With SevenNet-l3i5 (machine-learned potential), we obtain for rhombohedral CsGeCl3 (space group R3m) a cell volume per atom of 35 A^3/atom.